Simulation summary

vdW-DF3-opt2 run on Pt2Fe2Zr4SbAs3 [#5], (100) in-plane biaxial strain of -1.5% finished: calculated minimum vertical band gap = 1.111 eV
revM06 run on Si2H6Zn [#14] finished: calculated minimum vertical band gap = 5.131 eV